First-principles data

When NbIr2Fe (Cmcm) is calculated with PBEsol, the crystal density is 16.07 g/cm3, the mean nearest-neighbour (NN) spacing is 2.637 Å, the a is 5.423 Å, the lattice parameter b is 9.368 Å, the c-axis length is 4.340 Å and the mean distance between the iron site and the 12 closest atoms is 2.681 Å.

We ran SCAN on YSc₂Al₂N₅ (C2/m, monoclinic) (-0.5% (001) biaxial strain) and found that its calculated min. direct gap is 1.606 eV.